{"compound": "Al(N(CH3)3) adsorbed on Al/Cu-terminated θ-CuAl2(101)", "method": "rev-vdW-DF2", "net Bader charge on the adsorbate [e]": 0.59, "work function change on adsorption (one adsorbate per 1.41 nm²) [eV]": -1.23, "highest harmonic wavenumber of the adsorbate [cm-1]": 3035}
{"compound": "La diffusion along the coincidence interface of Rh(111) with Al-terminated α-Al2O3(0001)", "system": "matched at 3:1 surface cells, rotated by 30°, Al2O3 strained by -2.2% and -2.2%", "method": "PBEsol", "remark": "the same calculation in r2SCAN missed its lab check; an idealized interface; the cell's two interfaces act on each other across the thin layer", "segregation energy from its most stable site in bulk Rh (negative if bound) [eV]": -2.99}
{"compound": "H-covered Si(110) with one adatom bound to each topmost Si", "system": "etch step (*Si)(*SiH)2Si• + COF2(g) → (*Si)(*SiH)2SiF + COF(g) (the dangling bond taking F from COF2), 1.25 nm² cell", "method": "transition-state theory on RPBE//r²SCAN+rVV10", "remark": "r2SCAN+rVV10 missed its lab check on barriers; semilocal DFT tends to lower or remove radicals' barriers", "log10 of the rate of crossing the barrier in s⁻¹ (from the gas at 1 Torr, per free site, 25 °C)": -16.6, "log10 of the rate of crossing the barrier in s⁻¹ (from the gas at 1 Torr, per free site, 250 °C)": -8.3, "log10 of the rate of crossing the barrier in s⁻¹ (from the gas at 1 Torr, per free site, 600 °C)": -3.6}
{"compound": "dissociation of adsorbed SiH2I2 into SiHI2* and H* on Si-terminated NbSi2(10-12) bearing 7.8 CH3O per nm²", "system": "1.53 nm² cell", "method": "harmonic transition-state theory on RPBE//rev-vdW-DF2", "remark": "the surface itself rearranges; it may split as it lands; the barrier may be too high, as the path starts above the reactants' lowest state; the layer rearranges into a higher form than its reference, and a lower one may exist; the barrier may be too low, as DFT didn't follow the whole path; the reactant is unbound in this method, so this means little", "log10 of the forward rate constant in s⁻¹ (200 °C)": -8.8, "log10 of the forward rate constant in s⁻¹ (300 °C)": -5.0, "log10 of the forward rate constant in s⁻¹ (400 °C)": -2.3}